According to PBE, TaPt2Se4Te2 (space group C2/m) (remark: doubtful: it includes the strain energy of another functional's geometry) has a formation energy of -0.3 eV/atom.

At the SevenNet-0 (machine-learned potential) level, Co3 Pd1 Si8 (space group Cmmm) shows a formation energy of -0.4 eV/atom.

At the PBE level, Al2 Bi1 La1 O6 (space group P4/nbm) shows a formation energy of -2.7 eV/atom.

According to PET-OMat-S (machine-learned potential), Ge2Ga2Te5 (space group P-3m1) (remark: doubtful: it includes the strain energy of another functional's geometry) has a formation energy of -0.1 eV/atom.